DFT results

Formula	Space group	Case	Theory	Density of states within about 0.4 eV of the Fermi energy [states/eV per atom]
δ′-dititanium nitride	I41/amd, No. 141	Al-on-Ti substitution (Al(Ti)), 12.5% Al	GGA-PBEsol	0.495